DFT results

[a photodiode's simulation (drift-diffusion, with HSE06's gap and AMSET on r²SCAN's bands)] rhombohedral dysprosium oxyfluoride: bandwidth-efficiency product = 0.00 GHz, photodiode quantum efficiency (QE) at 213 nm = 0.00 %
[r²SCAN] AlPRb (001) (C2/m): surface energy σ = 0.18 J/m²
[HSE] O₆SrW₂ (Pnma): cell volume per atom = 13.2 Å^3/atom
[r²SCAN] ScCoB4 (Pbam): density = 4.76 g/cm³, energy relative to competing phases = -39 meV per atom, cohesive energy = 6.24 eV/atom, electronic DOS g(EF) = 0.31 per eV per atom
[DD-r²SCANH with spin-orbit coupling] AlGaSb₂ (P4̄m2): minimum direct energy gap less the fundamental gap with the dielectric-dependent hybrid DD-r²SCANH = 0.16 eV
[r²SCAN] MgO₅V₂ (Cmcm) (remark: without scattering by spins): aa component of the lattice thermal conductivity tensor at 300 K (BTE with r2SCAN force constants) = 6.89 W/(m K), r2SCAN lattice thermal conductivity κL in the b direction at 300 K from the phonon Boltzmann equation = 4.76 W/(m K), κph ∥ c (300 K, BTE, r2SCAN) = 6.97 W/(m K), isotopically pure average lattice thermal conductivity at 300 K (r2SCAN, BTE) = 6.22 W/(m K), phonon thermal conductivity κph in the direction where it is highest, from the Boltzmann equation with r2SCAN at 300 K = 6.97 W/(m K)
[HSEsol] Ag₂CuPTe₄ (I4̄2m): cell volume per atom = 28.0 Å^3/atom
[r²SCANh] AlCdSbTe (R3m): cell volume per atom = 31.8 Å^3/atom
[Boltzmann equation in the hybrid HSE06] CsHoK₂O₈P₂ (P3̄m1): average fractional linewidth Γ/ω at T = 300 K from the HSE06 phonon BTE = 16.18 %
[r²SCAN] C₄Ta₅Ti (C2/m): shear modulus G = 136 GPa, Young's modulus E = 348 GPa
[r²SCAN, from the Fermi surface] N₄ScZr₄ (I4/m): direction-averaged plasma frequency = 4.08 eV
[r²SCAN+rVV10] SrGa₂Se₄ (strontium selenogallate) (Cccm): B0 = 36 GPa
[phonons at Γ and the response to a field (r²SCAN+rVV10)] La3CuSnSe7 (P63): static dielectric constant used in AMSET = 16.7, ħω_po = 21 meV
[G0W0@r²SCAN (with r²SCAN's spin-orbit coupling added)] Ca₄O₉Ta₂ (P3̄c1): calculated lowest direct G₀W₀ quasiparticle gap including SOC = 7.02 eV, calculated G0W0+SOC direct–fundamental gap difference = 0.00 eV
[HSE] O₁₁Sb₄Sr (P6₃22): calculated Eg (direct) = 2.59 eV, calculated electronic band gap Eg with SOC included = 2.60 eV
[r²SCAN] Nd2Y (R-3m) (remark: 4f moments left out): net spin moment = 0.00 μB per atom